Computed values

AuInGeSe2S2 (C2), +0.8% uniaxial strain along [100] by PET-OMat-S (machine-learned potential) -> volume per atom 25.7 Å³ per atom
trigonal HfNbS$_4$ (P$\bar{3}$m1, No. 164) by rVV10 -> C$_{33}$ 49.43 GPa, C$_{44}$ 12.71 GPa, ν$_{VRH}$ 0.234